r2SCAN0 run on RbBa2Sr2Ca2H5S4 (Ccce) finished: calculated least direct gap = 4.21 eV, density = 3.34 g/cm³, energy above competing phases = 25 meV/atom
HSE06 run on ZnGe2I6 (Fdd2) finished: calculated least direct gap = 3.05 eV
HSE06 run on Al2CS (I-42d) finished: calculated least direct gap = 2.52 eV
HSEsol run on Hg3TeS2 (Cc) finished: calculated least direct gap = 0.06 eV, density = 7.92 g/cm³, energy above competing phases = 20 meV/atom